* 2H-MoTe2 (P6_3/mmc), freestanding sheet, 1 layer: r2SCAN+rVV10 ionization potential 5.08 eV [observed: MoTe2 (P63/mmc): ionisation energy 4.9 eV ((0001) face, photoemission)]
* AlLiS2 (R3m), (11-20) slab, 7.5 Å film: DFT (PBEsol) surface energy 0.38 J/m2
* AlN (F-43m), (110) slab, 6.2 Å film: DFT (r2SCAN) electron affinity 2.90 eV [observed: AlN (P63mc): electron affinity 1.9 eV]
* rock-salt YbS (Fm-3m), (001) surface, 11.3 Å film: SCAN (remark: 4f levels left out) ionization potential 5.24 eV
* Mg2SnZnO4 (I4mm), (110) surface, 10.9 Å film: DFT (PBEsol) mean distance to the nearest neighbour 2.021 Å, distance between the film's outermost nuclei 10.19 Å, shortest distance between two atoms 1.925 Å
* Nb2VTaO10 (Cm): DFT (r2SCAN) (remark: doubtful: the cell and its end members may not have kept one structure) energy of mixing from TaNbO5 and VNbO5 in the C2/m structure 19.50 meV/atom
* AlFeCo2 (P4/mmm): EAM (force field) bulk modulus 139 GPa
* orthorhombic MgLiN, (001) slab, 7.5 Å film: DFT (PBEsol) ionization potential 2.82 eV